First-principles data

Al2AgNi [Fm-3m]; HSE06 hybrid DFT; lowest zone-center optical phonon frequency (negative if imaginary): 112.0 1/cm
C3H9ClSi [P21/m], at 1 GPa; BLYP+D3 (remark: doubtful); reciprocal of the direction-averaged inverse hole effective mass: 1.892 mₑ
ordered WS0.5Se1.25Te0.25 [P3m1]; GFN1-xTB (tight binding) (remark: without LO-TO splitting); highest optical phonon frequency at Γ: 439 1/cm
InHgSbSe [R3m], on the lattice of CdInSbSe; HSEsol; calculated bandgap energy: 0.00 eV
Ni2InSn3 [P42/mcm]; r2SCAN meta-GGA; electronic DOS in a window of about ±0.4 eV centered on the Fermi energy: 0.339 states/eV per atom; ΔE relative to the Pn-3m configuration: 5.863 meV per atom
B2Al3N4P [I-4m2]; PET-OMAD-S (machine-learned potential); atomic volume: 9.8 Å3/atom
Au2SnBi [P-6m2], P-6m2 order with 50% unlike pairs; DFT (PBEsol); electronic DOS in a window of about ±0.4 eV centered on the Fermi energy: 0.400 states/eV per atom; ΔE relative to the P3m1 configuration: 0.485 meV per atom
NiAs-type AlAs [P63/mmc], -1% uniaxial strain along [0001]; HSE06 hybrid DFT; electronic DOS in a window of about ±0.2 eV centered on the Fermi energy: 0.130 states/eV per atom; strain energy per atom: 0.630 meV per atom; uniaxial tensile stress (negative in compression): -1.266 GPa
SnCaTe2 [P4/mmm]; DFT-LDA; atomic volume: 30.3 Å3/atom
ordered Cd0.6Zn0.4Se0.4Te0.6 [R3m], +6.75% shear strain between [1-100] and [0001]; HSE06 hybrid DFT; calculated minimum direct band gap: 1.183 eV
Sn3Pb3Se2Te4 [C2/m]; PET-MAD-S 1.6 (machine-learned potential); Hill-averaged shear modulus GH: 18.96 GPa; Young's modulus (Voigt–Reuss–Hill average): 47.78 GPa; ν_VRH: 0.260; speed of sound (longitudinal, polycrystalline): 2.884 km/s; polycrystalline shear wave velocity: 1.641 km/s; Debye temperature derived from elastic moduli: 170.4 K
Al5AgNi2 [P2]; DFT (PBEsol); atomic volume: 13.9 Å3/atom
TaV2 [Cmmm], +1.6% uniaxial strain along [100], other dimensions held; SOGGA; electronic DOS in a window of about ±0.2 eV centered on the Fermi energy: 1.635 states/eV per atom
ZrMnO3 [R3c]; DFT-LDA; largest local spin magnetic moment μ_spin: 4.168 Bohr magnetons
ordered Pd2Al1.5Ga1.5 [Pm], Pm order with 61% unlike pairs; DFT (PBEsol); electronic DOS in a window of about ±0.4 eV centered on the Fermi energy: 0.259 states/eV per atom; ΔE relative to the P2/c configuration: 2.151 meV per atom
MnFe8Pt3 [P2/m]; r2SCAN meta-GGA (remark: not the ground state; doubtful: it relaxed to a cell whose proportions differ from the given one's by over 8%); magnetization M: 2.39 μB/atom